Simulation summary

When the gas-phase dissociative electron attachment e⁻ + GeI4 → GeI3⁻ + I is calculated with ωB97M-V//ωB97X-D3(BJ) (remark: not checked against measurements), the thermochemical threshold E$_{th}$(0 K) is -1.61 eV.
When the gas-phase dissociative electron attachment e⁻ + GeEt3Cl → GeEt3 + Cl⁻ is calculated with r²SCAN-D4//ωB97X-D3(BJ) (remark: not checked against measurements), the thermochemical threshold E$_{th}$(0 K) is 0.89 eV.